Simulation summary

Compound & Space group & Theory & Result \\
\hline
monoclinic C$_{3}$H$_{13}$CaO$_{11}$P & P2$_{1}$ & r²SCAN with spin–orbit coupling & magnitude of the valence-band spin splitting 0.00 meV; CB spin splitting 0.00 meV \\
tetragonal Al$_{7}$Ca$_{2}$Zn & P4mm & r2SCAN & electronic DOS at the Fermi energy 0.23 per eV per atom \\